We ran DFT-r2SCAN on MoSi2 (I4/mmm) (C11b structure, in shear on (011) along [100], other stresses relaxed) (remark: past the first instability in r2SCAN) and found that its minimum Mo–Si distance at maximum stress among atoms that are neighbors in the unstrained crystal is 2.47 angstrom, its largest separation of initially neighbouring molybdenum and silicon atoms at the highest stress reached is 2.93 angstrom, its minimum Si–Si distance at maximum stress among atoms that are neighbors in the unstrained crystal is 2.46 angstrom and its longest Si–Si bond length at peak stress (bonds as defined in the unstrained crystal) is 2.85 angstrom.